{"formula": "conversion of CH3C(O)OOH and SiF3(SiH3) to CH3COOH and SiF3(OSiH3) in an aqueous medium", "case": "1 molar in pure water, molecules treated as undissociated, explicit solvent omitted", "xc": "PBE0-D3(BJ)/SMD//B3LYP-D4", "remark": "checked against only a few measurements", "Gibbs free energy of reaction at 25 °C [kJ/mol]": -511.5}
{"formula": "Si2Cl6 adsorbed on β-Si3N4(0001) with 6.0 OH and 6.0 NH per nm²", "case": "coverage 0.67 per nm², intact", "xc": "r²SCAN+rVV10", "remark": "partly dissociated, with a bond stretched by over 18%; the surface is metastable, as it has a lower form; a bond of the surface opens", "shortest Si-O bond length between adsorbate and surface [Å]": 1.65, "shortest O-H···Cl hydrogen bond length, from surface H to acceptor Cl [Å]": 2.06, "largest Δd(Si-Cl) on adsorption [Å]": 0.435, "largest Si-Si bond length change upon adsorption [Å]": 0.036}
{"formula": "gas-phase dissociative electron attachment e⁻ + Ru(EtCp) → Ru⁻ + EtCp", "xc": "CCSD(T)//ωB97X-D3(BJ)", "remark": "not checked against measurements; some of this molecule's thresholds have a large triples correction; an atom's spin-orbit lowering may be too small", "thermochemical threshold Eth(0 K) [eV]": 2.40}
{"formula": "BH2Cl/Mo(110)", "xc": "RPBE//rev-vdW-DF2", "remark": "the same calculation in rev-vdW-DF2 missed its lab check", "surface binding energy of the adsorbate, Eb (negative if bound) [eV]": -1.98, "formation energy E_f with respect to gaseous BH3, HCl and H2 [eV]": -2.86}
{"formula": "amorphous InGaZnO4 (cooled at 3 K/ps)", "case": "Zn atom (bonded to 5 O; to 4 O without the defect; 3.83 Å from the defect) at interstitial H (charge -1; as H on metal; nearest metals Zn at 1.8 Å, In at 1.9 Å, Zn at 2.5 Å, In at 3.4 Å and Zn at 3.5 Å)", "xc": "HSE06 on r²SCAN geometries", "remark": "such values missed their lab check; a learned potential made the glass; usually not the lowest form at this charge; includes a lasting rearrangement of the glass", "⁶⁷Zn NQCC (C_Q) [MHz]": 26.1}
{"formula": "tetragonal (P42/nmc) ZrO2 with Y on 6.25% of the cation sites and compensating vacancies on 1.56% of the O sites, with the dopants filling adjacent cation planes in turn, normal to the polar phase's b axis", "case": "stress-free, Zr30Y2O63 cell", "xc": "HSE", "remark": "the same calculation in r2SCAN+rVV10 missed its lab check", "average low-frequency dielectric constant at constant strain": 45.5, "smallest eigenvalue of the static εr tensor at zero strain change": 20.7, "intermediate principal static dielectric constant (strain-clamped)": 57.6, "maximum principal value of the clamped static dielectric tensor (constant strain)": 58.3}
{"formula": "Te(SiMe3)2 adsorbed on α-cristobalite SiO2(101) with 4.9 single silanols per nm²", "case": "coverage 0.61 per nm², intact", "xc": "r²SCAN+rVV10", "Q_Bader(adsorbate), net [e]": 0.10, "shift in the local vacuum level above the surface upon adsorption [eV]": -0.56}
{"formula": "conversion of HF and Si(OH)3(CH2CH2SiH3) to SiH3(CH2CH3) and SiF(OH)3 in an aqueous medium", "case": "1 molar in pure water, molecules treated as undissociated, explicit solvent omitted", "xc": "LC-ωPBE-D3(BJ)/SMD//B3LYP-D4", "remark": "checked against only a few measurements; the continuum hydrates HF too weakly", "Gibbs free energy of reaction at 25 °C [kJ/mol]": -135.8}